We ran r2SCAN+rVV10 on a surface O atom (bonded to 2 Hf, and to C of the adsorbate; 1.0 Å below the adsorbate-free surface's top heavy atom) beside intact adsorbed hexafluoroacetylacetone (enol) on hydroxyl-terminated monoclinic HfO₂ (1̄11) (terminal OH: 2.3 nm⁻², bridging OH: 2.3 nm⁻², H₂O: 2.3 nm⁻²) (surface coverage 0.76 nm⁻²) (remark: at best metastable, as a reacted form is lower; a bond of the surface opens) and found that its min. O-Hf bond distance is 2.16 Å, its longest O–Hf bond is 2.20 Å and its O(surface)-C(adsorbate) bond distance is 1.39 Å.